Calculated properties

Sn2TeAt2 (R-3m, #166), evaluated at temperature T = 300 K by r2SCAN+rVV10 -> median mean free path of heat-carrying phonons 16 nm, median group velocity of heat-carrying phonons 1.3 km/s, median τph (heat carriers) 14 ps
Hf3ZrO8 (I-42m), holes by HSE06 + spin-orbit coupling -> maximum PF/τ at 300 K 52 ×10¹⁰ W/(m K² s), maximum PF/τ at 600 K 87 ×10¹⁰ W/(m K² s), maximum PF/τ at 900 K 100 ×10¹⁰ W/(m K² s)